Calculated properties

With vdW-DF2, we obtain for BaCaSn2O6 in Fm-3m (remark: doubtful: the cell and its end members may not have kept one structure) an excess enthalpy over a mechanical mixture of Pm-3m BaSnO3 and Pm-3m CaSnO3 of 13.57 meV per atom.